Computed values

- β′-AuZn: r2SCAN magnetic moment 0.00 Bohr magnetons per atom
- monoclinic Bi3WO7 (bismuth tungsten oxide) in C2: r2SCAN magnetic moment 0.00 Bohr magnetons per atom
- triclinic OsZn15Sn16As24N8 in P1: r2SCAN magnetic moment 0.00 Bohr magnetons per atom
- monoclinic ScWN3 (scandium tungsten nitride) in C2/c: r2SCAN magnetic moment 0.00 Bohr magnetons per atom
- rhombohedral Sc16Ge15RuO56 in R-3m: r2SCAN (remark: the magnetic order is undecided) magnetic moment 0.02 Bohr magnetons per atom
- orthorhombic intermetallic NpNiIr in Imma: r2SCAN (remark: the magnetic order is undecided) magnetic moment 1.18 Bohr magnetons per atom
- tetragonal intermetallic ErZn12 in I4/mmm: OFR2 (remark: 4f moments left out) magnetic moment 0.00 Bohr magnetons per atom
- CuSe2 in Pa-3: r²SCAN+rVV10 magnetic moment 0.00 Bohr magnetons per atom
- monoclinic Ni4Au2Si7 (nickel gold silicide) in C2/m: r2SCAN magnetic moment 0.00 Bohr magnetons per atom
- hexagonal RbMgF3: r2SCAN magnetic moment 0.00 Bohr magnetons per atom
- orthorhombic Ba2GeSe4 in Pnma: r²SCAN+rVV10 magnetic moment 0.00 Bohr magnetons per atom
- rhombohedral NaTi4Te8 (sodium titanium telluride) in R-3m: r²SCAN+rVV10 (remark: the magnetic order is undecided) magnetic moment 0.09 Bohr magnetons per atom
- TiSe in P63/mmc: LDA magnetic moment 0.00 Bohr magnetons per atom
- cubic Y3Au3Sb4 (yttrium gold antimonide) in I-43d: r2SCAN magnetic moment 0.00 Bohr magnetons per atom
- SrLaMgTaO6 in Pc: r2SCAN magnetic moment 0.00 Bohr magnetons per atom
- rhombohedral AlSiTe in R-3m: r²SCAN+rVV10 magnetic moment 0.00 Bohr magnetons per atom